Calculated properties

Calculations on Ir5Rh4Co (P4/mmm) with r²SCAN yield a lattice constant a of 2.697 Å and a unit cell dimension c of 18.82 Å.